Calculated properties

a learned potential, on slabs that it relaxed and DFT didn't predicts that Fe2Co2Al7 in I4/mmm has a mean surface energy of the equilibrium shape, from slabs that a learned potential relaxed and DFT didn't of 1.97 J/m², a share of the equilibrium shape on its main form of face, from slabs that a learned potential relaxed and DFT didn't of 35 %, a flatness of the equilibrium shape, from slabs that a learned potential relaxed and DFT didn't of 1.155, an elongation of the equilibrium shape, from slabs that a learned potential relaxed and DFT didn't of 1 and a sphericity of the equilibrium shape, from slabs that a learned potential relaxed and DFT didn't of 0.93. DD-RSH-CAM with spin-orbit coupling predicts that Y6WO12 in R-3 has a calculated band gap of 5.7 eV. r2SCAN, of the electrons alone, at long wavelengths gives clinoenstatite-type MgGeO3 a refractive index of 1.780 and a birefringence of 0.034. As measured, MgGeO3 (phase not stated) has a refractive index of 1.741 (at 589 nm, least principal value). r2SCAN+rVV10 gives Ti2Ge in I4/mcm a bulk modulus of 142 GPa. r2SCAN+rVV10 gives the (001) surface of CdZn4Se5 in I-4m2 a surface energy of 0.7 J/m2. r²SCAN predicts that the (001) surface of V5Se4 in C2/m (remark: on (001), O next to V, H to Se) has a barrier to splitting gaseous H2O in r2SCAN of 1.00 eV, a barrier to splitting adsorbed H2O in r2SCAN of 1.87 eV, a transition-state energy for splitting H2O in r2SCAN of 1.00 eV and an energy of H2O's fragments side by side in r2SCAN of 0.99 eV. r2SCAN+rVV10 gives AgMg2InTe4 in I-42m an elongation of the equilibrium shape of 1.03, a flatness of the equilibrium shape of 1, a share of the equilibrium shape on its main form of face of 56 %, a mean surface energy of the equilibrium shape of 0.45 J/m², a formation energy of a 5 nm particle of -0.547 eV per atom and a sphericity of the equilibrium shape of 0.92. r²SCAN predicts that the hydrogen interstitial in Mg3PuN4 in P2/c has a binding energy of one added H atom of 0.10 eV, a volume that one added H atom takes up of 5.6 Å³ and a change of the cell's net moment with one H atom added of 1 μB. r²SCAN gives MgIn2Ge3Te2 in C2 a volume of 31 Å³/atom. r²SCAN predicts that the (001) surface of MoAlGe in F222 has a surface energy of 2.0 J/m2. r2SCAN+rVV10 predicts that a neutral gold vacancy in K5AuAs2 in P63/mmc has a change of the net moment by a vacancy of 1 μB. the study of doping limits (r2SCAN, against HSE06's band edges) predicts that CuCd2GaTe4 in I-42m has a n-type doping limit below the conduction-band bottom of 0.36 eV and a p-type doping limit above the valence-band top of 0.23 eV.